Relaxed structures from a DFT study of WCl5 adsorbed on Si0.5Ge0.5(100)-(2×1), with one Cl on each dimer atom

They can include metastable forms and reference structures, such as a clean host or a free molecule. Learned potentials proposed many of the starting structures, and made any amorphous part.

A slab (Cl13Ge28H16Si28W, net moment 1 μB), relaxed in r2SCAN+rVV10 with the first 32 atoms held:
86
Lattice="11.0667 0 0 0 11.0667 0 0 0 32" pbc="T T F"
H 3.596 0.844 5.008
H 9.13 0.837 5.006
H 4.705 1.918 5.013
H 10.255 1.961 5.027
H 0.814 3.579 5.035
H 6.37 3.603 5.013
H 1.926 4.693 5.019
H 7.489 4.716 5.039
H 9.122 6.337 5.039
H 3.593 6.367 5
H 4.722 7.495 5.027
H 10.248 7.492 5.04
H 0.82 9.111 5.042
H 6.348 9.117 5.04
H 1.931 10.231 5.012
H 7.464 10.232 5.009
Ge 2.767 0 5.954
Ge 8.3 0 5.954
Si 0 2.767 5.954
Ge 5.533 2.767 5.954
Ge 2.767 5.533 5.954
Si 8.3 5.533 5.954
Si 0 8.3 5.954
Si 5.533 8.3 5.954
Si 1.383 1.383 7.337
Ge 6.917 1.383 7.337
Si 4.15 4.15 7.337
Ge 9.683 4.15 7.337
Si 1.383 6.917 7.337
Si 6.917 6.917 7.337
Ge 4.15 9.683 7.337
Ge 9.683 9.683 7.337
Si 2.725 2.806 8.669
Si 0.048 5.515 8.695
Ge 5.533 5.534 8.718
Ge 2.753 8.281 8.735
Si 8.258 8.303 8.683
Si 5.547 11.048 8.708
Ge 0.002 0.042 8.76
Ge 8.332 2.738 8.776
Ge 4.117 1.382 9.984
Ge 9.662 6.898 9.984
Si 1.365 4.132 10.121
Si 6.932 4.154 10.051
Si 1.405 9.702 10.063
Si 9.712 1.398 10.219
Ge 4.161 6.927 10.214
Ge 6.903 9.666 10.158
Ge 5.537 2.77 11.367
Si 8.279 5.528 11.353
Ge 11.058 8.319 11.368
Si 2.779 11.056 11.376
Si 0.03 2.772 11.56
Ge 2.722 5.501 11.597
Si 5.537 8.313 11.636
Ge 8.331 11.06 11.622
Si 1.438 1.304 12.805
Si 6.977 6.831 12.82
Ge 6.829 1.417 12.938
Ge 4.221 4.107 12.923
Ge 9.638 4.229 12.854
Ge 1.291 6.978 12.939
Si 9.784 9.632 12.894
Si 4.104 9.774 12.866
Si 5.001 0.467 14.145
Ge 3.261 2.199 14.102
Ge 7.756 3.325 14.146
Si 6.036 5.098 14.123
Ge 8.825 7.76 14.055
Ge 2.244 8.898 14.12
Si 0.477 10.641 14.081
Si 10.576 5.989 14.177
Cl 7.763 8.581 15.837
Cl 11.001 0.24 15.934
Cl 0.087 5.285 15.997
Cl 5.518 5.641 16.021
Cl 5.421 0.051 16.1
Cl 2.736 2.69 16.137
Cl 2.811 8.409 16.148
Cl 8.252 2.826 16.182
Cl 10.567 8.3 17.491
Cl 8.431 5.986 18.203
W 8.512 8.29 18.466
Cl 8.556 10.611 18.549
Cl 6.241 8.342 18.558
Cl 9.049 8.122 20.625

A slab (Cl13Ge28H16Si28W, net moment 1 μB), relaxed in r2SCAN+rVV10 with the first 32 atoms held:
86
Lattice="11.0667 0 0 0 11.0667 0 0 0 32" pbc="T T F"
H 3.596 0.844 5.008
H 9.13 0.837 5.006
H 4.705 1.918 5.013
H 10.255 1.961 5.027
H 0.814 3.579 5.035
H 6.37 3.603 5.013
H 1.926 4.693 5.019
H 7.489 4.716 5.039
H 9.122 6.337 5.039
H 3.593 6.367 5
H 4.722 7.495 5.027
H 10.248 7.492 5.04
H 0.82 9.111 5.042
H 6.348 9.117 5.04
H 1.931 10.231 5.012
H 7.464 10.232 5.009
Ge 2.767 0 5.954
Ge 8.3 0 5.954
Si 0 2.767 5.954
Ge 5.533 2.767 5.954
Ge 2.767 5.533 5.954
Si 8.3 5.533 5.954
Si 0 8.3 5.954
Si 5.533 8.3 5.954
Si 1.383 1.383 7.337
Ge 6.917 1.383 7.337
Si 4.15 4.15 7.337
Ge 9.683 4.15 7.337
Si 1.383 6.917 7.337
Si 6.917 6.917 7.337
Ge 4.15 9.683 7.337
Ge 9.683 9.683 7.337
Si 2.725 2.804 8.668
Si 0.047 5.513 8.697
Ge 5.537 5.533 8.717
Ge 2.753 8.28 8.735
Si 8.258 8.301 8.682
Si 5.546 11.048 8.71
Ge 0.001 0.044 8.757
Ge 8.331 2.743 8.779
Ge 4.114 1.383 9.988
Ge 9.66 6.897 9.986
Si 1.366 4.125 10.12
Si 6.936 4.162 10.06
Si 1.401 9.703 10.058
Si 9.715 1.4 10.216
Ge 4.163 6.922 10.208
Ge 6.904 9.665 10.156
Ge 5.537 2.774 11.369
Si 8.279 5.539 11.372
Ge 11.055 8.322 11.362
Si 2.769 11.057 11.377
Si 0.035 2.765 11.565
Ge 2.73 5.49 11.589
Si 5.537 8.307 11.629
Ge 8.337 11.061 11.613
Si 1.435 1.296 12.826
Si 6.969 6.845 12.844
Si 4.104 9.769 12.848
Ge 6.832 1.414 12.928
Ge 4.218 4.097 12.935
Ge 9.652 4.228 12.858
Ge 1.295 6.964 12.914
Si 9.774 9.628 12.891
Si 5.015 0.445 14.133
Ge 3.269 2.182 14.117
Ge 7.761 3.325 14.131
Si 6.038 5.095 14.123
Si 10.55 6.035 14.141
Ge 8.813 7.779 14.081
Ge 2.248 8.878 14.091
Si 0.48 10.606 14.079
Cl 11.047 0.064 15.995
Cl 5.558 5.629 16.04
Cl 2.712 2.69 16.143
Cl 11.024 5.528 16.065
Cl 8.243 8.331 16.095
Cl 2.761 8.388 16.135
Cl 5.501 10.997 16.051
Cl 8.278 2.844 16.175
Cl 11.065 8.402 18.552
Cl 8.239 5.586 18.651
Cl 0.236 5.368 19.608
W 9.671 7.01 19.594
Cl 8.037 8.647 19.634
Cl 9.72 7.037 21.83

A slab (Cl13Ge28H16Si28W, net moment 1 μB), relaxed in r2SCAN+rVV10 with the first 32 atoms held:
86
Lattice="11.0667 0 0 0 11.0667 0 0 0 32" pbc="T T F"
H 3.596 0.844 5.008
H 9.13 0.837 5.006
H 4.705 1.918 5.013
H 10.255 1.961 5.027
H 0.814 3.579 5.035
H 6.37 3.603 5.013
H 1.926 4.693 5.019
H 7.489 4.716 5.039
H 9.122 6.337 5.039
H 3.593 6.367 5
H 4.722 7.495 5.027
H 10.248 7.492 5.04
H 0.82 9.111 5.042
H 6.348 9.117 5.04
H 1.931 10.231 5.012
H 7.464 10.232 5.009
Ge 2.767 0 5.954
Ge 8.3 0 5.954
Si 0 2.767 5.954
Ge 5.533 2.767 5.954
Ge 2.767 5.533 5.954
Si 8.3 5.533 5.954
Si 0 8.3 5.954
Si 5.533 8.3 5.954
Si 1.383 1.383 7.337
Ge 6.917 1.383 7.337
Si 4.15 4.15 7.337
Ge 9.683 4.15 7.337
Si 1.383 6.917 7.337
Si 6.917 6.917 7.337
Ge 4.15 9.683 7.337
Ge 9.683 9.683 7.337
Si 2.725 2.805 8.668
Si 0.047 5.514 8.697
Ge 5.537 5.533 8.717
Ge 2.753 8.28 8.735
Si 8.259 8.301 8.682
Si 5.546 11.048 8.709
Ge 0.001 0.043 8.757
Ge 8.331 2.743 8.779
Ge 4.115 1.383 9.986
Ge 9.66 6.897 9.987
Si 1.366 4.127 10.12
Si 6.936 4.162 10.061
Si 1.401 9.701 10.059
Si 9.715 1.401 10.215
Ge 4.162 6.922 10.209
Ge 6.904 9.665 10.156
Ge 5.536 2.774 11.369
Si 8.28 5.538 11.372
Ge 11.054 8.321 11.366
Si 2.772 11.056 11.373
Si 0.035 2.767 11.564
Ge 2.729 5.491 11.591
Si 5.537 8.306 11.628
Ge 8.336 11.062 11.612
Si 1.437 1.298 12.819
Si 6.968 6.844 12.842
Si 4.104 9.768 12.847
Ge 6.833 1.416 12.927
Ge 4.219 4.098 12.937
Ge 9.653 4.228 12.862
Ge 1.295 6.963 12.919
Si 9.771 9.63 12.892
Si 5.015 0.445 14.13
Ge 3.268 2.181 14.116
Ge 7.761 3.325 14.133
Si 6.038 5.095 14.126
Si 10.546 6.038 14.146
Ge 8.81 7.78 14.08
Ge 2.246 8.882 14.09
Si 0.48 10.612 14.071
Cl 11.061 0.094 15.984
Cl 5.558 5.628 16.042
Cl 5.503 10.995 16.048
Cl 2.713 2.678 16.145
Cl 11.002 5.543 16.079
Cl 8.227 8.302 16.097
Cl 2.755 8.403 16.14
Cl 8.281 2.841 16.174
Cl 8.239 0.061 18.49
Cl 11.048 8.377 18.583
Cl 0.173 0.397 19.536
W 9.652 9.783 19.589
Cl 8.005 8.165 19.674
Cl 9.59 9.939 21.818

A slab (Cl13Ge28H16Si28W, net moment 1 μB), relaxed in r2SCAN+rVV10 with the first 32 atoms held:
86
Lattice="11.0667 0 0 0 11.0667 0 0 0 32" pbc="T T F"
H 3.596 0.844 5.008
H 9.13 0.837 5.006
H 4.705 1.918 5.013
H 10.255 1.961 5.027
H 0.814 3.579 5.035
H 6.37 3.603 5.013
H 1.926 4.693 5.019
H 7.489 4.716 5.039
H 9.122 6.337 5.039
H 3.593 6.367 5
H 4.722 7.495 5.027
H 10.248 7.492 5.04
H 0.82 9.111 5.042
H 6.348 9.117 5.04
H 1.931 10.231 5.012
H 7.464 10.232 5.009
Ge 2.767 0 5.954
Ge 8.3 0 5.954
Si 0 2.767 5.954
Ge 5.533 2.767 5.954
Ge 2.767 5.533 5.954
Si 8.3 5.533 5.954
Si 0 8.3 5.954
Si 5.533 8.3 5.954
Si 1.383 1.383 7.337
Ge 6.917 1.383 7.337
Si 4.15 4.15 7.337
Ge 9.683 4.15 7.337
Si 1.383 6.917 7.337
Si 6.917 6.917 7.337
Ge 4.15 9.683 7.337
Ge 9.683 9.683 7.337
Si 2.725 2.805 8.669
Si 0.047 5.513 8.694
Ge 5.535 5.533 8.719
Ge 2.754 8.281 8.735
Si 8.258 8.302 8.682
Si 5.547 11.047 8.708
Ge 0.001 0.044 8.759
Ge 8.332 2.739 8.777
Ge 4.116 1.381 9.983
Ge 9.662 6.897 9.983
Si 1.362 4.129 10.12
Si 6.935 4.154 10.055
Si 1.406 9.704 10.059
Si 9.711 1.398 10.22
Ge 4.163 6.926 10.213
Ge 6.904 9.667 10.158
Ge 5.539 2.766 11.366
Si 8.283 5.529 11.359
Ge 11.058 8.321 11.359
Si 2.777 11.056 11.376
Si 0.029 2.77 11.566
Ge 2.721 5.498 11.59
Si 5.539 8.313 11.634
Ge 8.332 11.06 11.624
Si 1.433 1.298 12.811
Si 6.976 6.832 12.824
Ge 6.827 1.415 12.943
Ge 4.216 4.101 12.915
Ge 9.641 4.23 12.865
Ge 1.292 6.979 12.924
Si 9.786 9.627 12.89
Si 4.104 9.773 12.86
Si 4.997 0.462 14.145
Ge 3.259 2.196 14.101
Ge 7.748 3.331 14.147
Si 6.021 5.101 14.118
Ge 8.828 7.759 14.058
Ge 2.252 8.887 14.115
Si 0.483 10.623 14.083
Si 10.588 5.996 14.178
Cl 7.799 8.624 15.844
Cl 11.018 0.174 15.955
Cl 0.154 5.338 15.995
Cl 5.454 5.663 15.997
Cl 5.403 0.035 16.1
Cl 2.732 2.687 16.136
Cl 2.825 8.397 16.134
Cl 8.257 2.828 16.184
Cl 8.375 6.076 17.812
Cl 10.72 8.289 17.856
Cl 8.413 10.52 18.318
W 8.479 8.251 18.464
Cl 6.185 8.222 18.837
Cl 8.942 7.994 20.631

A slab (Cl13Ge28H16Si28W, net moment 1 μB), relaxed in r2SCAN+rVV10 with the first 32 atoms held:
86
Lattice="11.0667 0 0 0 11.0667 0 0 0 32" pbc="T T F"
H 3.596 0.844 5.008
H 9.13 0.837 5.006
H 4.705 1.918 5.013
H 10.255 1.961 5.027
H 0.814 3.579 5.035
H 6.37 3.603 5.013
H 1.926 4.693 5.019
H 7.489 4.716 5.039
H 9.122 6.337 5.039
H 3.593 6.367 5
H 4.722 7.495 5.027
H 10.248 7.492 5.04
H 0.82 9.111 5.042
H 6.348 9.117 5.04
H 1.931 10.231 5.012
H 7.464 10.232 5.009
Ge 2.767 0 5.954
Ge 8.3 0 5.954
Si 0 2.767 5.954
Ge 5.533 2.767 5.954
Ge 2.767 5.533 5.954
Si 8.3 5.533 5.954
Si 0 8.3 5.954
Si 5.533 8.3 5.954
Si 1.383 1.383 7.337
Ge 6.917 1.383 7.337
Si 4.15 4.15 7.337
Ge 9.683 4.15 7.337
Si 1.383 6.917 7.337
Si 6.917 6.917 7.337
Ge 4.15 9.683 7.337
Ge 9.683 9.683 7.337
Si 2.725 2.806 8.669
Si 0.048 5.515 8.694
Ge 5.533 5.534 8.718
Ge 2.753 8.281 8.735
Si 8.258 8.303 8.683
Si 5.547 11.048 8.708
Ge 0.002 0.043 8.76
Ge 8.332 2.738 8.776
Ge 4.117 1.382 9.984
Ge 9.662 6.898 9.984
Si 1.365 4.132 10.121
Si 6.932 4.154 10.051
Si 1.405 9.702 10.062
Si 9.712 1.398 10.219
Ge 4.161 6.927 10.214
Ge 6.903 9.666 10.158
Ge 5.538 2.77 11.368
Si 8.279 5.528 11.353
Ge 11.057 8.319 11.367
Si 2.779 11.056 11.376
Si 0.03 2.772 11.56
Ge 2.721 5.501 11.597
Si 5.537 8.313 11.636
Ge 8.331 11.06 11.622
Si 1.437 1.304 12.806
Si 6.977 6.831 12.819
Ge 6.828 1.417 12.938
Ge 4.221 4.107 12.923
Ge 9.638 4.229 12.854
Ge 1.29 6.977 12.938
Si 9.784 9.632 12.894
Si 4.104 9.774 12.866
Si 5 0.466 14.145
Ge 3.261 2.199 14.102
Ge 7.755 3.325 14.146
Si 6.036 5.098 14.122
Ge 8.825 7.761 14.055
Ge 2.243 8.898 14.119
Si 0.477 10.641 14.082
Si 10.575 5.989 14.177
Cl 7.764 8.584 15.837
Cl 11.003 0.237 15.937
Cl 0.085 5.286 15.998
Cl 5.52 5.643 16.02
Cl 5.418 0.05 16.1
Cl 2.737 2.692 16.137
Cl 2.807 8.405 16.147
Cl 8.248 2.825 16.182
Cl 10.561 8.297 17.502
Cl 8.424 5.984 18.205
W 8.503 8.287 18.471
Cl 6.231 8.341 18.554
Cl 8.549 10.609 18.556
Cl 9.03 8.116 20.632

A slab (Cl13Ge28H16Si28W, net moment 1 μB), relaxed in r2SCAN+rVV10 with the first 32 atoms held:
86
Lattice="11.0667 0 0 0 11.0667 0 0 0 32" pbc="T T F"
H 3.596 0.844 5.008
H 9.13 0.837 5.006
H 4.705 1.918 5.013
H 10.255 1.961 5.027
H 0.814 3.579 5.035
H 6.37 3.603 5.013
H 1.926 4.693 5.019
H 7.489 4.716 5.039
H 9.122 6.337 5.039
H 3.593 6.367 5
H 4.722 7.495 5.027
H 10.248 7.492 5.04
H 0.82 9.111 5.042
H 6.348 9.117 5.04
H 1.931 10.231 5.012
H 7.464 10.232 5.009
Ge 2.767 0 5.954
Ge 8.3 0 5.954
Si 0 2.767 5.954
Ge 5.533 2.767 5.954
Ge 2.767 5.533 5.954
Si 8.3 5.533 5.954
Si 0 8.3 5.954
Si 5.533 8.3 5.954
Si 1.383 1.383 7.337
Ge 6.917 1.383 7.337
Si 4.15 4.15 7.337
Ge 9.683 4.15 7.337
Si 1.383 6.917 7.337
Si 6.917 6.917 7.337
Ge 4.15 9.683 7.337
Ge 9.683 9.683 7.337
Si 2.724 2.805 8.665
Si 0.046 5.514 8.698
Ge 5.537 5.532 8.716
Ge 2.753 8.28 8.736
Si 8.259 8.301 8.681
Si 5.546 11.048 8.71
Ge 0.001 0.044 8.756
Ge 8.331 2.743 8.781
Ge 4.114 1.387 9.984
Ge 9.657 6.897 9.987
Si 1.366 4.123 10.12
Si 6.936 4.164 10.063
Si 1.399 9.703 10.058
Si 9.715 1.399 10.217
Ge 4.165 6.921 10.208
Ge 6.907 9.664 10.156
Ge 5.537 2.774 11.369
Si 8.277 5.542 11.378
Ge 11.05 8.322 11.363
Si 2.768 11.062 11.37
Si 0.034 2.763 11.566
Ge 2.732 5.486 11.586
Si 5.542 8.305 11.627
Ge 8.338 11.06 11.617
Si 1.435 1.296 12.829
Si 4.108 9.773 12.829
Ge 6.832 1.415 12.928
Ge 4.22 4.096 12.937
Ge 9.65 4.225 12.859
Si 6.968 6.846 12.857
Ge 1.294 6.957 12.904
Si 9.774 9.626 12.901
Si 5.014 0.442 14.127
Ge 3.27 2.18 14.118
Ge 7.759 3.325 14.135
Si 6.034 5.095 14.135
Si 10.554 6.028 14.14
Ge 8.82 7.773 14.095
Ge 2.256 8.873 14.059
Si 0.489 10.599 14.081
Cl 0.021 0.028 16.014
Cl 5.539 5.619 16.05
Cl 5.502 10.986 16.044
Cl 2.722 2.685 16.146
Cl 11.035 5.518 16.06
Cl 8.291 8.295 16.131
Cl 2.836 8.371 16.082
Cl 8.284 2.837 16.174
Cl 2.513 5.524 18.512
Cl 0.371 7.953 18.74
Cl 4.309 8.071 19.22
W 2.246 7.422 19.81
Cl 2.069 9.298 21.14
Cl 2.148 6.133 21.632
